rVV10 predicts that Ti2Br5I (Amm2) has a V/N of 30 Å3/atom.